First-principles data

According to HSE06 on r2SCAN geometries, an O atom (bonded to 1 In and 3 Ga; 3.70 Å from the defect) at an O vacancy (charge +2; the missing O was bonded to 3 In and 1 Zn; nearest metals In at 2.2 Å, In at 2.3 Å, In at 2.6 Å, Zn at 2.7 Å and Ga at 3.1 Å) in amorphous InGaZnO$_{4}$ generated with a cooling rate of 3 K/ps (remark: such values missed their lab check; a learned potential made the glass) has a quadrupole coupling C_Q of ¹⁷O of -2.91 MHz.

At the r2SCAN+rVV10 level, a full inhibitor layer of trimethoxy(phenyl)silane (bound by SiPh(OMe)3 + H* → SiC8H11O2* + CH4O) on amorphous SiO$_{2}$ surface with an OH density of 4.1 nm⁻² (grafting density 2.1 molecules/nm², 1.45 nm² simulation cell) (remark: this method missed its lab check on layers' densities and losses; one patch of a glass that a learned potential made; the slab has a lower form; this layer may not form) shows a mean reaction energy per molecule of -0.77 eV and a reaction energy of putting back the most weakly held molecule of -0.94 eV.